Fe2MnB4 (space group #71) / r2SCAN+rVV10 / largest site-resolved magnetic moment: 2.39 μ_B / magnetic polarization J: 0.00 T / spin polarization ratio at the Fermi energy (absolute value): 0.00 % / energy change from FM to the most stable non-FM ordering: -32 meV per magnetic atom